Computed values

bimolecular gas-phase exchange Pt(CH3)Cl(CO)2 + Al(CH3)3 → Pt(CH3)2(CO)2 + Al(CH3)2Cl by PBE0-D3(BJ)//ωB97X-D3(BJ) (remark: not checked against measurements) → 298 K activation enthalpy for the singlet channel measured from the separated-reactant asymptote -22.9 kJ mol⁻¹
the gas-phase protolysis Al(C2H5)2I + HI → Al(C2H5)I2 + C2H6 by r2SCAN-D4//ωB97X-D3(BJ) (remark: the same calculation in ωB97M-V missed its lab check on activation energies) → 298 K activation enthalpy for the singlet channel measured from the separated-reactant asymptote -12.3 kJ mol⁻¹
the gas-phase insertion SiH2I2 + SiHCl → SiH2ClSiHI2 by PW6B95-D3(BJ)//ωB97X-D3(BJ) (remark: the same calculation in ωB97M-V missed its lab check on activation energies) → 298 K activation enthalpy for the singlet channel measured from the separated-reactant asymptote -19.0 kJ mol⁻¹
bimolecular gas-phase exchange SiF4 + BCl3 → SiClF3 + BCl2F by PBE0-D3(BJ)//ωB97X-D3(BJ) (remark: not checked against measurements) → 298 K activation enthalpy for the singlet channel measured from the separated-reactant asymptote 108.6 kJ mol⁻¹
gas-phase protolysis MoCp2Cl2 + CH3OH → Mo(CH3O)CpCl2 + CpH by ωB97M-V//ωB97X-D3(BJ) (remark: this method missed its lab check on activation energies) → enthalpy of activation at 298 K (triplet pathway, from separated reactants) 101.3 kJ mol⁻¹
the gas-phase ligand exchange In(CH3)3 + SiF4 → In(CH3)2F + SiF3CH3 by PBE0-D3(BJ)//ωB97X-D3(BJ) (remark: not checked against measurements) → 298 K activation enthalpy for the singlet channel measured from the separated-reactant asymptote 57.6 kJ mol⁻¹
bimolecular gas-phase exchange SnH(CH3)3 + BH3 → SnH2(CH3)2 + BH2CH3 by r2SCAN-D4//ωB97X-D3(BJ) (remark: not checked against measurements) → 298 K activation enthalpy for the singlet channel measured from the separated-reactant asymptote 11.1 kJ mol⁻¹
the gas-phase abstraction SiHCl3 + GeH3 → SiHCl2 + GeH3Cl by PW6B95-D3(BJ)//ωB97X-D3(BJ) (remark: the same calculation in ωB97M-V missed its lab check on activation energies) → activation enthalpy at 298 K relative to the separated reactants on the doublet surface 74.8 kJ mol⁻¹